{"compound": "Ag2BaSiTe2Se2", "space_group": "#42", "method": "r²SCAN+rVV10", "E above hull [meV per atom]": 45, "cohesive energy per atom [eV/atom]": 3.73, "calculated density [g cm⁻³]": 5.78, "ΔH_f (incl. SOC) [eV/atom]": -0.749}